## CaMoSiO5 [C2/c]
r2SCAN+U results
net moment: 0.00 μB/atom

## TcCr2AsO6 [P1]
r2SCAN+U shifted to the HSE06 gap results
calculated onset above band gap: 0.14 eV
onset of direct absorption at 10 per μm: 2.26 eV
direct absorption at 589 nm: 2.8 per μm
efficiency of an ideal solar cell 0.5 μm thick by direct absorption: 20.0 %

## cobaltaustinite (CaCoAsO5H)
r2SCAN+U results
bulk modulus: 99 GPa

## Sr3P2F [C2/c]
r2SCAN+rVV10 shifted to the HSE06 gap results
refractive index at 589 nm (at 39° from a): 2.64
refractive index at 589 nm (along b): 2.69
refractive index at 589 nm (at 49° from c): 2.93

## ε-ZnO2H2
DFT (r2SCAN) results
elastic constant (C11): 58.7 GPa
elastic constant (C12): 31.8 GPa
elastic constant (C13): 34.6 GPa
elastic constant (C22): 73.5 GPa
elastic constant (C23): 41.2 GPa
elastic constant (C33): 66.4 GPa

## AuKF4 [I4/mcm]
DFT (r2SCAN) results
distance to the next valence band: 0.00 eV

## Y6CTe3S2 [C2/m]
DFT (r2SCAN) results
elastic constant (C44): 60.0 GPa
elastic constant (C55): 60.9 GPa
elastic constant (C66): 53.5 GPa
elastic constant (C15): -18.5 GPa
elastic constant (C25): 18.3 GPa
elastic constant (C35): 1.3 GPa

## ScTlI4 [C2/m]
r2SCAN+rVV10 results
mean Bader basin volume (Tl): 33.6 Å³
mean Bader basin volume (Sc): 11.6 Å³
mean Bader basin volume (I): 47.3 Å³

## Pd5ScTe [P4/mmm]
DFT (r2SCAN) results
shear modulus: 42.6 GPa
Young's modulus: 116 GPa
Poisson ratio: 0.36
density: 9.58 g/cm³
hydrostatic bulk modulus: 136 GPa
universal anisotropy index: 1.2

## In4IrRuSr2 [Amm2]
DFT (r2SCAN) results
wavelength (dip in reflectance): 430 nm
reflectance (dip in reflectance): 43 %

## Cu4IrY [F-43m]
DFT (r2SCAN) results
wavelength (dip in reflectance): 620 nm
reflectance (dip in reflectance): 51 %

## SnCuAsSe3 [P2_1/m]
DFT (r2SCAN) results
electron mass within layers: 0.27 m_e
electron density of states mass: 0.92 m_e
effective density of conduction states at 300 K: 2.2e+19 per cm³
distance to the next conduction band: 0.41 eV
hole mass: 0.36 m_e
hole mass within layers: 0.30 m_e